formula	case	theory	remark	result
amorphous multicomponent oxide with In, Ga and Zn cations in a mole ratio of 3:1:2	O atom (bonded to 2 In and 2 Zn; 3.36 Å from the defect) at an O vacancy (charge 0; the missing O was bonded to 3 In; nearest metals In at 1.3 Å, In at 1.9 Å, In at 2.6 Å, In at 3.6 Å and Zn at 3.8 Å)	LAK on r²SCAN geometries	such values missed their lab check; a learned potential made the glass	¹⁷O quadrupolar coupling constant C_Q 1.83 MHz
amorphous multicomponent oxide with In, Ga and Zn cations in a mole ratio of 1:2:1	O atom (bonded to 1 In and 2 Ga at 1.85 to 2.06 Å), undefected host, quenched structure no. 2	DFT (r2SCAN)	such values missed their lab check; a learned potential made the glass	¹⁷O quadrupolar coupling constant C_Q 6.06 MHz; EFG tensor asymmetry 0.13
amorphous InGaZnO4 of low density (5.53 g/cm³)	O atom (bonded to 1 In, 2 Ga and 1 Zn at 1.91 to 2.23 Å), defect-free, quenched sample 6	HSE06 on r²SCAN geometries	such values missed their lab check; a learned potential made the glass	¹⁷O quadrupolar coupling constant C_Q 2.67 MHz
amorphous In-Ga-Zn oxide (In:Ga:Zn = 4:1:1)	O atom (bonded to 4 In at 2.10 to 2.24 Å), defect-free, quenched sample 2	r²SCAN with semicore states	such values missed their lab check; a learned potential made the glass	¹⁷O quadrupolar coupling constant C_Q -1.94 MHz
amorphous In-Ga oxide (In:Ga = 1:2)	O atom (bonded to 2 In and 1 Ga; 3.65 Å from the defect) at interstitial H (charge -1; as a hydroxyl; nearest metals Ga at 2.5 Å, In at 2.6 Å, Ga at 2.7 Å, In at 2.7 Å and In at 3.5 Å)	LAK on r²SCAN geometries	such values missed their lab check; a learned potential made the glass; metals trap two of the electrons, and in HSE06 such forms are almost never as stable as charge +1; includes a lasting rearrangement of the glass	¹⁷O quadrupolar coupling constant C_Q 3.97 MHz
amorphous multicomponent oxide with In, Ga and Zn cations in a mole ratio of 4:2:3	O atom (bonded to 2 In and 1 Ga; 3.39 Å from the defect) at an O vacancy holding two H (charge +2; as one H on metal and a hydroxyl; the missing O was bonded to 3 In; nearest metals In at 2.1 Å, In at 2.5 Å, Zn at 2.8 Å, In at 2.9 Å and Zn at 3.4 Å)	DFT (r2SCAN)	such values missed their lab check; a learned potential made the glass	¹⁷O quadrupolar coupling constant C_Q 3.65 MHz; EFG tensor asymmetry 0.15
amorphous ternary oxide containing indium and zinc in a mole ratio of 1 to 1	O atom (bonded to 2 In and 2 Zn; 2.94 Å from the defect) at an O vacancy (charge 0; the missing O was bonded to 2 In and 3 Zn; nearest metals Zn at 1.7 Å, In at 2.0 Å, Zn at 2.2 Å, Zn at 2.6 Å and In at 2.6 Å)	DFT (r2SCAN)	such values missed their lab check; a learned potential made the glass	¹⁷O quadrupolar coupling constant C_Q -3.96 MHz; EFG tensor asymmetry 0.69
Ga<sub>2</sub>O<sub>3</sub> in the amorphous state	O atom (bonded to 3 Ga; 3.77 Å from the defect) at interstitial H (charge -1; as H on metal; nearest metals Ga at 1.6 Å, Ga at 2.3 Å, Ga at 2.6 Å, Ga at 2.7 Å and Ga at 3.1 Å)	LAK on r²SCAN geometries	such values missed their lab check; a learned potential made the glass; usually not the lowest form at this charge; includes a lasting rearrangement of the glass	¹⁷O quadrupolar coupling constant C_Q 5.16 MHz
amorphous multicomponent oxide with In, Ga and Zn cations in a mole ratio of 2:1:1	O atom (bonded to 2 In and 1 Ga at 1.91 to 2.14 Å), undefected host, quenched structure no. 3	HSE06 on r²SCAN geometries	such values missed their lab check; a learned potential made the glass	¹⁷O quadrupolar coupling constant C_Q 6.45 MHz
amorphous multicomponent oxide with In, Ga and Zn cations in a mole ratio of 2:2:1	O atom (bonded to 1 In, 2 Ga and 1 Zn at 1.88 to 2.14 Å), undefected host, quenched structure no. 1	HSE06 on r²SCAN geometries	such values missed their lab check; a learned potential made the glass	¹⁷O quadrupolar coupling constant C_Q 1.96 MHz
amorphous In-Ga-Zn oxide (In:Ga:Zn = 1:3:6)	O atom (bonded to 1 Ga and 3 Zn at 1.92 to 2.04 Å), defect-free, quenched sample 1	r²SCAN with semicore states	such values missed their lab check; a learned potential made the glass	¹⁷O quadrupolar coupling constant C_Q -2.56 MHz
amorphous In-Zn oxide (In:Zn = 1:3)	O atom (bonded to 1 In and 2 Zn; to 1 In and 3 Zn without the defect; 3.06 Å from the defect) at an O vacancy holding one H (charge +1; as H on metal; the missing O was bonded to 3 In and 1 Zn; nearest metals Zn at 2.0 Å, In at 2.1 Å, In at 2.2 Å, In at 2.7 Å and Zn at 2.8 Å)	LAK on r²SCAN geometries	such values missed their lab check; a learned potential made the glass	¹⁷O quadrupolar coupling constant C_Q 4.40 MHz
amorphous multicomponent oxide with In, Ga and Zn cations in a mole ratio of 3:1:1	O atom (bonded to 4 In; 3.43 Å from the defect) at interstitial H (charge -1; as H on metal; nearest metals In at 1.9 Å, In at 2.1 Å, In at 2.9 Å, In at 3.2 Å and In at 3.7 Å)	HSE06 on r²SCAN geometries	such values missed their lab check; a learned potential made the glass; usually not the lowest form at this charge; includes a lasting rearrangement of the glass	¹⁷O quadrupolar coupling constant C_Q -3.07 MHz
amorphous ternary oxide containing indium and gallium in a mole ratio of 2 to 1	O atom (neighbours Ga at 1.89 Å (which has 4 O), In at 2.07 Å (4 O), In at 2.13 Å (5 O); 2.08 Å from the defect) at an O vacancy holding one H (charge +1; as H on metal; the missing O was bonded to 3 In and 1 Ga; nearest metals In at 2.1 Å, Ga at 2.1 Å, In at 2.4 Å, In at 2.6 Å and In at 3.3 Å)	HSE06 on r²SCAN geometries	such values missed their lab check; a learned potential made the glass	¹⁷O quadrupolar coupling constant C_Q 5.36 MHz; EFG tensor asymmetry 0.77
amorphous multicomponent oxide with In, Ga and Zn cations in a mole ratio of 2:3:1	O atom (bonded to 1 In and 2 Ga; 2.50 Å from the defect) at interstitial H (charge -1; as H on metal; nearest metals Ga at 1.8 Å, In at 2.0 Å, Ga at 2.8 Å, Ga at 3.0 Å and Ga at 3.2 Å)	DFT (r2SCAN)	such values missed their lab check; a learned potential made the glass; usually not the lowest form at this charge	¹⁷O quadrupolar coupling constant C_Q 5.70 MHz; EFG tensor asymmetry 0.30
amorphous multicomponent oxide with In, Ga and Zn cations in a mole ratio of 5:1:6	O atom (bonded to 2 In and 2 Zn; to 2 In and 3 Zn without the defect; 2.82 Å from the defect) at an O vacancy (charge +2; the missing O was bonded to 2 In and 2 Zn; nearest metals Zn at 1.9 Å, In at 2.2 Å, In at 2.3 Å, Zn at 2.6 Å and Ga at 3.2 Å)	DFT (r2SCAN)	such values missed their lab check; a learned potential made the glass	¹⁷O quadrupolar coupling constant C_Q 1.83 MHz; EFG tensor asymmetry 0.59